When the (100) surface of Co3Pt [I4/mmm] (7.2 Å film) is calculated with HSEsol (remark: doubtful: the cells may be in different spin or electronic states, so their differences needn't come from the stated change), the density of states within about 0.2 eV of the Fermi level is 0.236 states/eV per atom, the spin polarisation near the Fermi level is -29.93 % and the largest spin moment on one atom is 2.271 μB.
We ran r2SCAN meta-GGA on kotulskite (palladium monotelluride) [P63/mmc, No. 194] and found that its density of states within about 0.2 eV of the Fermi level is 0.502 states/eV per atom and its mean Fermi velocity is 5.925 10⁵ m/s.
We ran GGA-PBEsol on the Hf4GePN2 (11-20) surface [P-6m2, No. 187] (4.9 Å thick film) and found that its density of states within about 0.2 eV of the Fermi level is 0.373 states/eV per atom.
When the Pt8Ni (001) surface [I4/mmm, No. 139] (5.8 Å thick film) is calculated with r2SCAN meta-GGA, the density of states within about 0.2 eV of the Fermi level is 1.316 states/eV per atom, the spin polarisation near the Fermi level is -12.93 % and the largest spin moment on one atom is 1.187 μB.
We ran N12-SX on BaAgBi [P-6m2, No. 187] and found that its density of states within about 0.2 eV of the Fermi level is 0.025 states/eV per atom.
When a (001) film of TiNiAl2 (about 12 Å thick (on the ordered crystal's own axes), with Ag for the outermost Al) is calculated with r2SCAN meta-GGA, the density of states within about 0.2 eV of the Fermi level is 0.509 states/eV per atom.
We ran MGGAC on EuHg3 [P63/mmc, No. 194] (remark: not the ground state) and found that its density of states within about 0.2 eV of the Fermi level is 0.806 states/eV per atom, its spin polarisation near the Fermi level is 40.88 % and its largest spin moment on one atom is 6.594 μB.
We ran DFT-LDA on the (110) surface of W4Mo5 [I4/mmm] (6.7 Å film) and found that its density of states within about 0.2 eV of the Fermi level is 0.912 states/eV per atom.
When the beta-uranium disilicide (11-20) surface [P6/mmm, No. 191] (8.0 Å thick film) is calculated with r2SCAN meta-GGA, the density of states within about 0.2 eV of the Fermi level is 0.831 states/eV per atom, the spin polarisation near the Fermi level is 24.53 % and the largest spin moment on one atom is 2.397 μB.
We ran HISS on a (10-10)-oriented slab of TaCrGe (with a thickness of about 12 Å, orientation given in the ordered crystal's own axes) and found that its density of states within about 0.2 eV of the Fermi level is 0.210 states/eV per atom, its spin polarisation near the Fermi level is -17.39 % and its largest spin moment on one atom is 3.162 μB.
We ran r2SCAN meta-GGA on the (010) surface of CaYRhGa [Amm2] (8.1 Å film) and found that its density of states within about 0.2 eV of the Fermi level is 0.559 states/eV per atom.
When the LuCuAl (10-10) surface [P-62m, No. 189] (12.1 Å thick film) is calculated with BEEF-vdW (remark: doubtful), the density of states within about 0.2 eV of the Fermi level is 0.597 states/eV per atom.
We ran DFT-LDA on the V3WRu2 (010) surface [Cmmm, No. 65] (12.7 Å thick film) and found that its density of states within about 0.2 eV of the Fermi level is 0.884 states/eV per atom.
When the Mg3IrCu (010) surface [Cmcm, No. 63] (16.4 Å thick film) is calculated with GGA-PBEsol, the density of states within about 0.2 eV of the Fermi level is 0.384 states/eV per atom.
We ran GGA-PBEsol on Cs2NaTiBr6 [Fm-3m, No. 225] and found that its density of states within about 0.2 eV of the Fermi level is 0.716 states/eV per atom, its spin polarisation near the Fermi level is 100 %, its shear modulus (Hill average) is 10.44 GPa, its Young's modulus (Hill average) is 26.56 GPa, its elastic constant C11 is 38.48 GPa and its elastic constant C12 is 9.85 GPa.
When the (10-10) surface of Ti6In2O [P-3m1] (15.2 Å film) is calculated with HSE06 hybrid DFT, the density of states within about 0.2 eV of the Fermi level is 0.613 states/eV per atom.